| crystal | symmetry | functional | result |
|---|---|---|---|
| C3H20Cl2N2O5Pt | P-1 | r²SCAN+rVV10 | ΔE_f -0.61 eV per atom |
| RbNaSnF6 | Pbcn | r²SCAN + spin-orbit coupling | valence-band spin splitting Δ_v 0.00 meV; valence-band linear Rashba/Dresselhaus spin-splitting coefficient 0.00 eV Å; energy separation of the spin-split conduction bands 0.00 meV; CB spin-splitting coefficient α 0.00 eV Å |